DFT results

Al4CN2S in I-42m by SevenNet-l3i5 (machine-learned potential) -> V/N 12.7 Å³/atom
Co2Pt2Ni3 in C2/m, +1.6% axial strain in the [010] direction by DFT-PBEsol -> net magnetic moment μ 0.90 μB/atom